Within an optimally tuned hybrid (PBE-based), Na3Sr3GaAs4 (P63mc) is found to have a tuned percentage of short-range HF exchange of 30.1 % and a Wannier function spread (tuning orbital) of 3.50 Å². La3B2N4 (Immm) was studied in r2SCAN meta-GGA, where its density ρ equals 6.41 g/cm3, its energy relative to competing phases equals -17 meV per atom, its cohesion energy equals 6.32 eV per atom and its N(EF) equals 0.12 per eV per atom. In the lab, it shows a density of 6.43 g/cm³ (orthorhombic, single crystal, calculated from X-ray cell, X-ray diffraction). The (0001) surface of V5Al2C3 (R-3m) was studied in the study of adsorption in BEEF-vdW (on RPBE's structures), where its standard deviation of the hydrogen adsorption energy over the BEEF-vdW ensemble equals 0.10 eV, its standard deviation σ_BEEF of the binding energy of adsorbed OH equals 0.31 eV and its BEEF-vdW ensemble spread of the difference between the H* and OH* binding energies equals 0.24 eV. an In2Ir2O7(111) slab (Fd-3m) was studied in r2SCAN meta-GGA, where its Ead (intact H2, r2SCAN) equals -0.88 eV. Within r2SCAN meta-GGA, Sc4GeSe3 (P2/c) is found to have a net magnetic moment μ of 0.00 Bohr magnetons per atom. ScZr2Bi (Cmcm) was studied in r²SCAN+rVV10, where its net magnetic moment μ equals 0.00 Bohr magnetons per atom. Within an optimally tuned hybrid, wadsleyite (Mg2SiO4) (Imma) is found to have a calculated band gap of 8.48 eV. Experiment gives Mg2SiO4 (forsterite, olivine, Pnma) a band gap of 8.8 eV (approximate). Within r2SCAN meta-GGA, Ag2MnGeTe4 (I-4) is found to have a net magnetic moment μ of 0.00 Bohr magnetons per atom. Within GW (G0W0 from HSE06), trisilver phosphate (Ag3PO4) (P-43n) (start: HSE06) is found to have a calculated band gap of 2.73 eV. Within HSE06 hybrid DFT, In10SnS14 (Pm) is found to have a calculated band gap of 1.67 eV. CaAg2Te2 (P-3m1) was studied in HSEsol, where its ΔHf equals -0.83 eV per atom. a SrRh2P2(105) slab (I4/mmm) was studied in r2SCAN meta-GGA, where its γ_surf equals 0.82 J/m2.